Computed values

| Compound | Symmetry | Case | Theory | Remark | Result |
|---|---|---|---|---|---|
| B2 AlNi | - | - | GGA-PBEsol | - | density of states N(E) averaged over approximately EF ± 0.2 eV 0.414 states/eV per atom; mean carrier speed at the Fermi energy 7.349 10⁵ m/s |
| Ca₂CuFeO₄ | P4/mmm, No. 123 | - | RPBE | - | density of states N(E) averaged over approximately EF ± 0.2 eV 0.334 states/eV per atom; spin polarisation near the Fermi level -55.43 %; largest local spin magnetic moment μ_spin 2.964 μ_B |
| ZrN | P6₃/mmc, No. 194 | ε_biax = -0.5% in the (11-20) plane | SCAN | - | density of states N(E) averaged over approximately EF ± 0.2 eV 0.257 states/eV per atom; strain energy 1.187 meV per atom; mean in-plane stress σ∥ (positive = tensile) -2.920 GPa |
| NbO₂ | P4₂/mnm, No. 136 | with the lattice vectors of RuO₂ | GGA-PBEsol | - | density of states N(E) averaged over approximately EF ± 0.2 eV 0.619 states/eV per atom |
| ThC | Fm-3m | on the lattice of ThN | r²SCAN | - | density of states N(E) averaged over approximately EF ± 0.2 eV 0.514 states/eV per atom; mean carrier speed at the Fermi energy 5.685 10⁵ m/s; G_Hill 85.84 GPa; VRH Young's modulus 223.8 GPa; second-order elastic constant C11 323.4 GPa; second-order elastic constant C12 123.5 GPa |
| Ir₃CoAl₆ | P3m1, No. 156 | - | GGA-PBEsol | - | density of states N(E) averaged over approximately EF ± 0.2 eV 0.575 states/eV per atom |
| β-Mo₂N | - | uniaxial strain ∥ [100]: -0.75% | GGA-PBEsol | - | density of states N(E) averaged over approximately EF ± 0.2 eV 0.668 states/eV per atom; strain energy 1.304 meV per atom; uniaxial stress σ (positive in tension) -4.403 GPa |
| B2 LuAg | - | - | PBE+D3(BJ) | - | density of states N(E) averaged over approximately EF ± 0.2 eV 0.541 states/eV per atom; mean carrier speed at the Fermi energy 6.289 10⁵ m/s |
| Cu3NiAl4 | R3 | - | GGA-PBEsol | - | density of states N(E) averaged over approximately EF ± 0.2 eV 0.253 states/eV per atom |
| RuAl₂Co | Fm-3m, No. 225 | 20 GPa | r²SCAN | - | density of states N(E) averaged over approximately EF ± 0.2 eV 0.335 states/eV per atom; mean carrier speed at the Fermi energy 6.646 10⁵ m/s |
| La₂FeTiS₆ | Fm-3m, No. 225 | - | GGA-PBE | doubtful | density of states N(E) averaged over approximately EF ± 0.2 eV 0.241 states/eV per atom |
| Pb₂TiNbO₆ | P4/mmm, No. 123 | - | GGA-PBE | - | density of states N(E) averaged over approximately EF ± 0.2 eV 0.235 states/eV per atom |